Calculated properties

## Ru5Co3 (#156)
r2SCAN results
theoretical band gap: 0.0 eV

## K2CuPbN6O12 (Fmmm), neutral Pb-on-K antisite, 44-atom cell
PBEsol results
density of states within about 0.4 eV of the Fermi level: 0.161 states/eV per atom
spin polarisation near the Fermi level: -21.61 %
largest spin moment on one atom: 0.439 μB

## SnNb2O6 (#15), substitutional Zr on the Nb site, 12.5% Zr doping
HSE06 results
theoretical widest gap near the Fermi level: 2.090 eV
theoretical gap between filled and empty levels: 0.000 eV
experimental value: undoped SnNb2O6 (C2/c): optical gap = 2.3 eV (powder, diffuse reflectance)

## antiperovskite Co4N, substitutional Ni on the Co site (12-fold site), on 1 of 32 sublattice sites
TM results
density of states within about 0.4 eV of the Fermi level: 1.030 states/eV per atom
spin polarisation near the Fermi level: -72.98 %
net spin moment of the cell: 49.61 μB
largest spin moment on one atom: 1.994 μB

## Cs4RuO4 (#12)
MACE-MPA-0 (machine-learned potential) results
volume: 26 Å³/atom

## Ge2Si5C (#8), substitutional Sn on the Si site (site 4 of 5), on 1 of 30 sublattice sites
HSE06 results
substitution energy: 0.2 eV

## MnNiSe2 (P-3m1), neutral Ar interstitial, 36-atom cell, from the pure elements
r2SCAN results
remark: doubtful: the cells may be in different spin or electronic states, so their differences needn't come from the stated change
formation energy: 1.3 eV

## Mg2C3 (C2/m), (010) surface, 14.0 Å film
r2SCAN+rVV10 results
remark: doubtful: it includes the strain energy of another functional's geometry
surface energy: 1.0 J/m2

## Sb2AsS2 (#12), substitutional Pb on the As site, on 1 of 6 sublattice sites
r2SCAN+D3(BJ) results
substitution energy: 0.9 eV

## Ba2SeH2 (P-3m1)
PBEsol results
lowest optical phonon at the zone centre (negative if imaginary): 71.57 cm⁻¹

## (11-20)-oriented In4PSb3 surface (#160), slab thickness = 9.0 Å
PBEsol results
ionization potential: 4.7 eV

## Hf3AlN2 (#194)
HSE06 results
density of states within about 0.4 eV of the Fermi level: 0.273 states/eV per atom

## (001)-oriented Co3PdNi surface (#63), slab thickness = 8.1 Å
MACE-MPA-0 (machine-learned potential) results
surface energy: 1.9 J/m2

## MgIn2Bi (P4/mmm), neutral Bi vacancy, 32-atom cell, from the pure elements
LDA results
remark: doubtful: it includes the strain energy of another functional's geometry
formation energy: 1.2 eV

## ZrNbN (#129)
PBEsol results
volume: 14 Å³/atom

## SnSiGe2 (Pmm2), Pb substituting for Sn (site 3 of 3), 12.5% Pb
PBEsol results
theoretical gap between filled and empty levels: 0.000 eV

## (010)-oriented NbRh surface (#11), slab thickness = 11.4 Å
PBEsol results
surface energy: 2.5 J/m2

## ZrNbTe4 (#12), neutral Zr vacancy, 36 atoms per supercell
r2SCAN+D3(BJ) results
mean outward shift of the defect site's first shell of neighbours: -0.090 Å
largest shift of a host atom: 0.113 Å

## ZrRuP (#157)
LAK results
remark: doubtful: the average over energy may be far from the value at the Fermi level itself, and can even change the other way
density of states within about 0.4 eV of the Fermi level: 0.466 states/eV per atom

## GdTi7C8 (P4/mmm), far pair
r2SCAN results
density of states within about 0.4 eV of the Fermi level: 0.199 states/eV per atom
spin polarisation near the Fermi level: -0.35 %
net spin moment of the cell: 13.84 μB
largest spin moment on one atom: 6.814 μB
interaction energy of the pair (negative for attraction): 0.049 eV

## TaPd2 (Immm), (010) surface, 7.7 Å film
PBEsol results
surface energy: 2.8 J/m2

## (100)-oriented CoPt8 surface (#139), slab thickness = 12.4 Å
vdW-DF2 results
density of states within about 0.2 eV of the Fermi level: 1.508 states/eV per atom
spin polarisation near the Fermi level: -23.03 %
largest spin moment on one atom: 1.961 μB

## HfTa2Nb2C5 (R-3m), Ti substituting for Ta, 1 in 8
HSE06 results
density of states within about 0.4 eV of the Fermi level: 0.237 states/eV per atom

## (10-10)-oriented SrNiO3 surface (#186), slab thickness = 9.3 Å
SOGGA results
electron affinity: 2.8 eV